Within rev-vdW-DF2//r2SCAN+rVV10, the etch step HF(g) → F (on 3 Y) + H (on 1 O) (HF splitting its H-F bond, starting over Y and O) on bare bixbyite Y2O3(111) (1.94 nm² cell) (remark: not checked against measurements) is found to have a reaction energy relative to the separated reactants of -2.82 eV.
The reaction C4H9S* → C4H8 + S* + H* at a full inhibitor layer of butanethiol (bound by BuSH + OH* → C4H9S* + H2O; 4.1 per nm²) on amorphous WO3 with 4.1 × 10¹⁴ OH/cm² (model of W native oxide) (simulation cell cross-section 1.46 nm²) was studied in HSE06-D3(BJ)//r2SCAN+rVV10 (remark: r2SCAN+rVV10 missed its lab check on layers' densities and losses; one patch of a glass that a learned potential made), where its activation barrier equals 2.00 eV, its ΔEr (products adsorbed on the surface) equals 1.07 eV, its reaction energy ΔE, products fully separated equals 1.63 eV and its energy of desorption of the volatile product equals 0.56 eV.
A surface Al atom (bonded to 2 F and O, and to F of the adsorbate; 0.1 Å above the adsorbate-free surface's top heavy atom) beside reacted SiF4 (split into F3Si (on Al, F and O) and F (on Al)) on amorphous Al2O3 bearing 7.2 fluorine atoms per square nanometer (adsorbed at a surface density of 0.90 × 10¹⁴ per cm²) was studied in r2SCAN ΔSCF on r2SCAN+rVV10 geometries (remark: its lab check passed, but had no case like this; one small patch, and a learned potential made the glass; the surface is metastable, as it has a lower form; other products may be lower), where its Al 2p3/2 core-level shift with respect to the substrate line equals -0.11 eV, its initial-state contribution to the Al 2p3/2 core-level shift relative to the substrate peak equals -1.06 eV and its final-state term of ΔEB(Al 2p3/2) relative to the substrate peak equals 0.95 eV.
Within RPBE-D3//r2SCAN+rVV10, Al(NMe2)3 adsorbed on Si(100)-(2×1), with one Cl on each dimer atom (coverage 0.85 per nm², reacted: AlC6H18N3Cl (with Cl from the surface, on Si)) (remark: not checked against measurements; counts from the monomer, though the vapour can be largely dimers; other products may be lower) is found to have a reactive adsorption energy from the gas (negative if exothermic) of -0.47 eV.